Calculated properties

| crystal | system | functional | remark | stable charge across the gap of Si0.75Ge0.25 [e] |
|---|---|---|---|---|
| SiO2 on Si0.75Ge0.25(001) strained to Si | Si dangling bond (backed by two Si and one Ge, a centre of the Pb family) with added CH3 near the interface, 0.9 Å into the Si0.75Ge0.25 from interface 1 | HISS | one site in one model; shallow levels aren't counted; a lower structure may be missing; its depth differs with its charge | 0.00 |